DFT results

r2SCAN+rVV10 run on Y8PtSb3Te4 [R-3m] finished: main component V_zz of the EFG tensor at Pt = -7.25 ×10²¹ V/m², Pt-site field-gradient asymmetry parameter = 0.00